Computed values

HfTaZnGa in I-4m2
functional: DFT-HSE06
volume: 17.0 Å³/atom

trigonal SnPb₂STe₂ in P3m1, No. 156, at 1.5 GPa
functional: DFT-r2SCAN
volume: 30.2 Å³/atom

tetragonal ZnCu₂I₄ in I-42m, No. 121
functional: MACE-MPA-0+D3(BJ) (machine-learned potential)
volume: 30.1 Å³/atom

tetragonal FeTa₅ in P4/mmm, No. 123, biaxially strained by -1.2% in the (100) plane
functional: r2SCAN+rVV10
volume: 16.5 Å³/atom